Compound, Space group, Case, experiment, Theory, Remark, Magnetic moment [μB per atom]
hcp Co, P63/mmc, +1.5% shear strain between [1-100] and [0001], "unstrained Co (hcp, P63/mmc): saturation moment per atom 1.7 μB", AM05, -, 1.61
TaVIr2O8, Immm, -, -, SCAN, -, 0.05
FeRh₂In, "R3̄m, #166", +1% biaxial strain in the (0001) plane, -, mBEEF, not the ground state, 0.00
ZrRhCoAl, F-43m, -, -, PBEsol+SOC, not the ground state, 0.22
TiPt₂Se₄Te₂, "P3̄m1, #164", -1% uniaxial strain along [11-20], -, r2SCAN+rVV10, -, 0.03
ScMnRhPt, F-43m, -, -, HISS, -, 1.25
CdMnSn, P4/nmm, -, -, LDA (VWN), not the ground state, 0.00
L12 MnNi₃, -, "+1.6% biaxial strain in the (001) plane, other dimensions held", "unstrained MnNi3 (Cu3Au type, Pm-3m): saturation moment per atom 1.1 μB (0 K, ordered state)", HSE06, -, 1.48
In₂MnZnF₆, "Fm3̄m, #225", -1% biaxial strain in the (110) plane, -, PBEsol, -, 0.50
TiIrCoAl, "F4̄3m, #216", on the lattice of HfIrCoAl, -, r²SCAN, -, 0.25
CrPt₄, "I4/m, #87", -, -, HSEsol, not the ground state, 0.57
TiV2CN2, P3m1, on the lattice of TiW2CN2, -, HSE06, -, 0.33
PbOsF₆, "R3̄, #148", -, -, BEEF-vdW, -, 0.25
antiperovskite Fe₃PdN, -, -, -, r²SCAN, -, 1.76
ordered RuNiGe₀.₅Si₀.₅, "P4mm, #99", -, -, optB88-vdW, -, 0.24
Pt₂Fe₅Pd, "I4/mmm, #139", -, -, TPSS, -, 1.90